According to PBE+D3(BJ), PtSTe [P-6m2] (on the lattice of WSTe) has a density of states within about 0.2 eV of the Fermi energy of 0.633 states/eV per atom.
At the LDA level, a sheet of MoSnNb2S8 shows a density of states within about 0.2 eV of the Fermi energy of 0.411 states/eV per atom.